Calculated properties

- a-InGaZnO4 (cooling rate 270 K/ps), In atom (bonded to 5 O at 2.00 to 2.35 Å), defect-free, melt-quenched sample 3: r2SCAN with semicore states (remark: such values missed their lab check, which had only other elements; a learned potential made the glass; the sign means little, as η is near 1) quadrupole coupling C_Q of ¹¹⁵In -312 MHz
- amorphous In2O3, In atom (bonded to 6 O; 3.60 Å from the defect) at interstitial H (charge -1; as H on metal; nearest metals In at 1.8 Å, In at 1.9 Å, In at 3.2 Å, In at 3.3 Å and In at 3.4 Å): HSE06 on r2SCAN geometries (remark: such values missed their lab check, which had only other elements; a learned potential made the glass; usually not the lowest form at this charge; includes a lasting rearrangement of the glass) quadrupole coupling C_Q of ¹¹⁵In -264 MHz
- amorphous In-Ga-Zn oxide (In:Ga:Zn = 3:1:2), In atom (bonded to 5 O; to 6 O without the defect; 3.63 Å from the defect) at interstitial H (charge -1; as a hydroxyl; nearest metals Zn at 2.2 Å, In at 2.4 Å, In at 2.6 Å, In at 2.7 Å and Ga at 3.0 Å): r2SCAN meta-GGA (remark: such values missed their lab check, which had only other elements; a learned potential made the glass; metals trap two of the electrons, and in HSE06 such forms are almost never as stable as charge +1) quadrupole coupling C_Q of ¹¹⁵In -191 MHz, field-gradient asymmetry η 0.71
- non-crystalline In–Ga–Zn oxide with [In]:[Ga]:[Zn] = 2:2:1, In atom (bonded to 6 O at 2.08 to 2.35 Å), defect-free, melt-quenched sample 2: r2SCAN with semicore states (remark: such values missed their lab check, which had only other elements; a learned potential made the glass; the sign means little, as η is near 1) quadrupole coupling C_Q of ¹¹⁵In -202 MHz